First-principles data

a slab model of the tetragonal HfO2 (101) surface (P42/nmc, free-standing, 6 cation layers) (indexed on a 3.6 × 3.6 × 5.2 Å cell, bare, doped with 2 Nd for Hf and 1 O vacancy per 45 Å² cell, dopants in the second cation layer) was studied in r2SCAN+rVV10 (remark: this method missed its lab check; the doped film is only metastable; includes the doped film's leaving its phase with the dopants in the middle), where its segregation energy from the film's middle (negative if favorable) equals 0.09 eV per Nd.